Si(111) surface with every top-layer atom capped by a single Cl, one impact of a neutral 25 eV Ar atom, normal incidence, aimed 0.1 Å from the highest Si atom, on a line passing 0.10 Å from an Cl 2.1 Å above the top and 0.10 Å from an Si at the top, slab at 0 K, at the moment of greatest force on the projectile; r²SCAN molecular dynamics (remark: one trajectory, not a mean); force F exerted on the projectile: 37.4 eV/Å; projectile–nearest Cl distance: 1.58 angstrom; instantaneous penetration depth of the projectile from the topmost host atom (negative above it): -3.43 angstrom; E_kin of the projectile: 6.87 eV